Simulation summary

Al–ligand bond scission on Al-terminated Al₃Ti(110) (Al(N(CH₃)₂)Cl₂* → AlCl₂* + N(CH₃)₂*)
functional: rev-vdW-DF2
dTS(Al-N), breaking bond: 3.15 Å
absolute value of the transition-state imaginary frequency, frozen slab: 110 1/cm
q_Bader(ads) at the TS: -1.44 e
zero-point energy correction to the forward activation energy: -0.05 eV

the reaction Al(N(CH3)2)(Me-amd)* → Al(Me-amd)* + N(CH3)2* on Al/Sc-terminated Al3Sc(111), Me-amd: N,N'-dimethylacetamidinate
functional: rev-vdW-DF2
dTS(Al-N), breaking bond: 2.63 Å
absolute value of the transition-state imaginary frequency, frozen slab: 100 1/cm
q_Bader(ads) at the TS: -0.68 e
zero-point energy correction to the forward activation energy: -0.03 eV

fragmentation of surface-bound Al(N(CH₃)₂)(Cp) into the adsorbates Al(Cp) and N(CH₃)₂ on RhAl(110) terminated by aluminum and rhodium
functional: rev-vdW-DF2
dTS(Al-N), breaking bond: 2.81 Å
absolute value of the transition-state imaginary frequency, frozen slab: 136 1/cm
q_Bader(ads) at the TS: 0.25 e
zero-point energy correction to the forward activation energy: -0.02 eV

reaction Al(N(CH3)2)(iPr-amd)* → Al(iPr-amd)* + N(CH3)2* on Al/Co-terminated CoAl(110), iPr-amd: N,N'-diisopropylacetamidinate
functional: rev-vdW-DF2
dTS(Al-N), breaking bond: 2.44 Å
absolute value of the transition-state imaginary frequency, frozen slab: 95 1/cm
q_Bader(ads) at the TS: 0.24 e
zero-point energy correction to the forward activation energy: -0.05 eV

the reaction Al(N(CH3)2)2(iPr-amd)* → Al(N(CH3)2)2* + iPr-amd* on Al/Ni-terminated NiAl(110), iPr-amd: N,N'-diisopropylacetamidinate
functional: rev-vdW-DF2
remark: the barrier may be too low, as DFT didn't follow the whole path
dTS(Al-N), breaking bond: 2.73 Å
absolute value of the transition-state imaginary frequency, frozen slab: 52 1/cm
q_Bader(ads) at the TS: -0.59 e
zero-point energy correction to the forward activation energy: -0.04 eV

elementary step *Al(N(CH₃)₂)2F → *Al(N(CH₃)₂)F + *N(CH₃)₂ over the Al-terminated RuAl (100) facet
functional: rev-vdW-DF2
dTS(Al-N), breaking bond: 3.09 Å
absolute value of the transition-state imaginary frequency, frozen slab: 150 1/cm
q_Bader(ads) at the TS: -0.54 e
zero-point energy correction to the forward activation energy: -0.05 eV

*Al(N(CH₃)₂)3Br → *Al(N(CH₃)₂)2Br + *N(CH₃)₂ on Al₃Ta(110) (Al-terminated)
functional: rev-vdW-DF2
remark: the barrier may be too low, as DFT didn't follow the whole path
dTS(Al-N), breaking bond: 2.96 Å
absolute value of the transition-state imaginary frequency, frozen slab: 26 1/cm
q_Bader(ads) at the TS: -1.66 e
zero-point energy correction to the forward activation energy: -0.06 eV

reaction Al(N(CH3)2)2* → Al(N(CH3)2)* + N(CH3)2* on Al-terminated θ-CuAl2(001) precovered with 13.7 O per nm², in-plane cell area 1.46 nm²
functional: rev-vdW-DF2
remark: the layer has a lower arrangement that the search missed; the saddle has no imaginary mode on a rigid slab; the surface itself rearranges; the layer rearranges into a lower form than its reference; may include a further rebuilding of the surface
dTS(Al-N), breaking bond: 2.59 Å
q_Bader(ads) at the TS: 0.93 e

dissociation of adsorbed Al(Me-amd)(C₂H₅)₂ into adsorbed Al(C₂H₅)₂ and adsorbed Me-amd on the Al/Ir-terminated (110) surface of IrAl, Me-amd: N,N'-dimethylacetamidinate
functional: rev-vdW-DF2
dTS(Al-N), breaking bond: 3.49 Å
absolute value of the transition-state imaginary frequency, frozen slab: 23 1/cm
q_Bader(ads) at the TS: 0.03 e
zero-point energy correction to the forward activation energy: -0.06 eV

reaction AlH3(N(CH3)3)* → AlH3* + N(CH3)3* on Al-terminated γ-TiAl(110)
functional: rev-vdW-DF2
dTS(Al-N), breaking bond: 3.24 Å
absolute value of the transition-state imaginary frequency, frozen slab: 33 1/cm
q_Bader(ads) at the TS: -1.28 e
zero-point energy correction to the forward activation energy: -0.08 eV

the reaction Al(iPr-amd)(CH3)2* → Al(CH3)2* + iPr-amd* on Cu(111), iPr-amd: N,N'-diisopropylacetamidinate
functional: rev-vdW-DF2
dTS(Al-N), breaking bond: 3.08 Å
absolute value of the transition-state imaginary frequency, frozen slab: 72 1/cm
q_Bader(ads) at the TS: 0.02 e
zero-point energy correction to the forward activation energy: 0.00 eV

N(CH₃)₃ transfer from adsorbed AlH(N(CH₃)₃) to the Pt(111) surface (leaving adsorbed AlH)
functional: rev-vdW-DF2
dTS(Al-N), breaking bond: 3.30 Å
absolute value of the transition-state imaginary frequency, frozen slab: 70 1/cm
q_Bader(ads) at the TS: 1.47 e
zero-point energy correction to the forward activation energy: -0.05 eV

dissociation AlH(Me-amd)* → AlH* + Me-amd* on the Ru(0001) surface, Me-amd: N,N'-dimethylacetamidinate
functional: rev-vdW-DF2
dTS(Al-N), breaking bond: 2.46 Å
absolute value of the transition-state imaginary frequency, frozen slab: 140 1/cm
q_Bader(ads) at the TS: 0.59 e
zero-point energy correction to the forward activation energy: -0.03 eV

dissociation AlH(Me-amd)* → AlH* + Me-amd* on the Ni(111) surface, Me-amd: N,N'-dimethylacetamidinate
functional: rev-vdW-DF2
dTS(Al-N), breaking bond: 3.53 Å
absolute value of the transition-state imaginary frequency, frozen slab: 49 1/cm
q_Bader(ads) at the TS: 0.67 e
zero-point energy correction to the forward activation energy: -0.02 eV

the reaction AlH(N(CH3)3)* → AlH* + N(CH3)3* on Mo(110)
functional: rev-vdW-DF2
dTS(Al-N), breaking bond: 3.17 Å
absolute value of the transition-state imaginary frequency, frozen slab: 67 1/cm
q_Bader(ads) at the TS: 0.31 e
zero-point energy correction to the forward activation energy: -0.10 eV